| Formula | Symmetry | Case | Functional | Result |
|---|---|---|---|---|
| Ti2RuB2 | P4/mbm | 99Ru Mössbauer spectrum | r²SCAN | isomer shift against Ru metal (Ru) 0.06 mm/s; quadrupole coupling (Ru) 0.88 mm/s; field gradient Vzz (Ru) 11.3 ×10²¹ V/m²; field gradient's asymmetry (Ru) 0.00 |
| Zr5CoRu4 | P4/mmm | - | r²SCAN | states at the Fermi level per eV per atom of its element (Zr 4d) 0.36; states at the Fermi level per eV per atom of its element (Co 3d) 0.25; states at the Fermi level per eV per atom of its element (Ru 4d) 0.18 |